Calculated properties

At the PBE level, Zn2SSe [P3m1] (-1% biaxial strain in the (0001) plane) shows a volume of 21.5 Å3/atom. At the LDA level, PtNi [P-6m2, hexagonal] shows a volume of 12.8 Å3/atom. According to PBE, AlSn3 [P4/mmm, tetragonal] has a volume of 25.2 Å3/atom. According to r2SCAN, ScInAlN3 [P3m1] (+1.5% uniaxial strain along [11-20]) has a volume of 10.8 Å3/atom.